tetragonal Ba2Au3Zn4Ge in P-4m2, no. 115
functional: r²SCAN
lattice constant a: 4.610 Å
lattice constant c: 10.56 Å

hexagonal VCrIr6 in P-6m2, no. 187, Co atom occupying an Ir lattice site (site 2 of 2), 1/18 substitution
functional: r²SCAN
lattice constant a: 5.385 Å
lattice constant c: 4.285 Å
mean distance from the doped site to its 12 nearest neighbours: 2.649 Å
change in volume per atom: -1.120 %

Sr2ZnPBi in P-1
functional: r²SCAN
lattice constant a: 4.498 Å
lattice constant b: 7.650 Å
lattice constant c: 9.461 Å

tetragonal In2Ga3P5 in I-4m2, no. 119
functional: HSE
lattice constant a: 3.979 Å
lattice constant c: 28.33 Å
density: 4.395 g/cm³
mean distance to the nearest neighbour: 2.428 Å
shortest distance between two atoms: 2.387 Å

rhombohedral La4Ga2Al in R-3m, no. 166
functional: r²SCAN
lattice constant a: 5.282 Å
lattice constant c: 25.75 Å

Sc3SnO in Pm-3m, C substituting for O, 1 in 8
functional: r²SCAN
lattice constant a: 4.443 Å
mean distance from the doped site to its 6 nearest neighbours: 2.221 Å
change in volume per atom: 0.664 %

A15 Ta3Sn, Co atom occupying a Sn lattice site, doped with 6.25% cobalt
functional: r²SCAN
lattice constant a: 5.279 Å
mean distance from the doped site to its 12 nearest neighbours: 2.871 Å
change in volume per atom: -0.876 %

tetragonal CoIn6 in P4/mmm, no. 123, Pb atom occupying an In lattice site (site 2 of 3), 1/24 substitution
functional: r²SCAN
lattice constant a: 4.449 Å
lattice constant c: 8.247 Å
mean distance from the doped site to its 12 nearest neighbours: 3.371 Å
change in volume per atom: 0.950 %

triclinic Ca14Mg4SN11 in P1, no. 1
functional: HSE
lattice constant a: 7.139 Å
lattice constant b: 8.514 Å
lattice constant c: 9.383 Å

V4Cr3Ga in P4/mmm
functional: r²SCAN
lattice constant a: 4.145 Å
lattice constant c: 5.859 Å

rhombohedral AlB6N4P3 in R3m, no. 160
functional: r²SCAN
lattice constant a: 2.946 Å
lattice constant c: 50.80 Å

Cd3HgZn4S8 in Pm
functional: r²SCAN
lattice constant a: 6.915 Å
lattice constant b: 3.967 Å
lattice constant c: 13.28 Å

orthorhombic CaPbHf2O6 in Imm2, no. 44, Sr atom occupying a Ca lattice site, 1/4 substitution
functional: r²SCAN
lattice constant a: 5.787 Å
lattice constant b: 8.079 Å
lattice constant c: 5.772 Å
mean distance from the doped site to its 5 nearest neighbours: 2.560 Å
change in volume per atom: 0.787 %

Sc4IrCu2In in C2/m
functional: r²SCAN
lattice constant a: 8.117 Å
lattice constant b: 4.687 Å
lattice constant c: 8.141 Å
density: 6.982 g/cm³
mean distance to the nearest neighbour: 2.766 Å
mean distance from Cu to its 14 nearest neighbours: 3.072 Å

orthorhombic In2Ga3AlAs6 in Pmm2, no. 25, Se atom occupying an As lattice site (site 4 of 4), 1/12 substitution
functional: r²SCAN
lattice constant a: 4.115 Å
lattice constant b: 12.48 Å
lattice constant c: 5.842 Å
mean distance from the doped site to its 4 nearest neighbours: 2.649 Å
change in volume per atom: 1.716 %

tetragonal IrCo5Ni in I4mm, no. 107
functional: r²SCAN
lattice constant a: 2.566 Å
lattice constant c: 24.25 Å

rhombohedral Mg2Cd3S4Te in R3m, no. 160
functional: HSE
lattice constant a: 4.203 Å
lattice constant c: 51.70 Å
density: 4.042 g/cm³
mean distance to the nearest neighbour: 2.538 Å
shortest distance between two atoms: 2.445 Å

orthorhombic Mg5PdZn2 in Fmmm, no. 69
functional: r²SCAN
lattice constant a: 9.862 Å
lattice constant b: 9.862 Å
lattice constant c: 12.22 Å

orthorhombic Nb4Mn3Fe in Pmmm, no. 47
functional: GGA-PBEsol
lattice constant a: 3.031 Å
lattice constant b: 4.283 Å
lattice constant c: 8.542 Å

monoclinic Y2Cr2CSi2 in C2/m, no. 12
functional: r²SCAN
lattice constant a: 10.54 Å
lattice constant b: 3.724 Å
lattice constant c: 6.973 Å

rhombohedral MgB in R-3m, no. 166
functional: r²SCAN
lattice constant a: 3.123 Å
lattice constant c: 17.94 Å
density: 2.309 g/cm³
mean distance to the nearest neighbour: 2.125 Å
shortest distance between two atoms: 1.803 Å

monoclinic InAl3AsSb3 in Pm, no. 6
functional: r²SCAN
lattice constant a: 7.522 Å
lattice constant b: 4.340 Å
lattice constant c: 7.548 Å

tetragonal LaPdZnGe2 in I-4m2, no. 119, In atom occupying a Zn lattice site, 1/5 substitution
functional: r²SCAN
lattice constant a: 4.286 Å
lattice constant c: 10.71 Å
mean distance from the doped site to its 4 nearest neighbours: 2.692 Å
change in volume per atom: 1.700 %

Mo2CrMn3 in R-3m, Ni substituting for Cr, 1 in 4
functional: r²SCAN
lattice constant a: 4.700 Å
lattice constant c: 11.54 Å
mean distance from the doped site to its 6 nearest neighbours: 2.379 Å
change in volume per atom: -0.461 %